Calculated properties

According to DFT (LDA), substitutional indium on the germanium site in Ge3Si3N8 (P-6, hexagonal) (1 out of 6) (remark: doubtful: the moment doesn't fit the electron count, so bands are partly filled on this k-mesh) has a total spin moment per cell of 0.674 Bohr magnetons and a maximum site-projected spin moment of 0.181 Bohr magnetons.
According to RPBE, S substituting for N in w-BN (P63mc) (1 in 18) (remark: doubtful) has a total spin moment per cell of 0.308 Bohr magnetons and a maximum site-projected spin moment of 0.015 Bohr magnetons.
According to DFT-r2SCAN, a neutral O interstitial in TiVO3 (R3c) (40-atom cell) (remark: not the ground state) has a total spin moment per cell of 22 Bohr magnetons and a maximum site-projected spin moment of 2.311 Bohr magnetons.
At the DFT-r2SCAN level, Si substituting for N (site 7 of 8) in YSc5In2N8 (R3m) (1 in 24) shows a total spin moment per cell of 1 Bohr magnetons and a maximum site-projected spin moment of 0.180 Bohr magnetons.